Computed values

Task: estimate the r²SCAN molecular dynamics result for the recoil ejection of Ti from the surface of TiN(100) partially O-substituted on the N sublattice at 5.6 per nm², initially bare (surface-normal outward recoil, E_r = 7.839 eV, Ti with 3 Ti-N / 2 Ti-O bonds to the surface, 0.27 Å below the topmost atom, lateral cell 0.71 nm², 0 K, one trajectory).
Answer: backward pull on the Ti atom 109.36 fs into the trajectory 0.52 eV/Å, backward pull on the Ti atom 137.43 fs into the trajectory 0.31 eV/Å and backward pull on the Ti atom 171.11 fs into the trajectory 0.17 eV/Å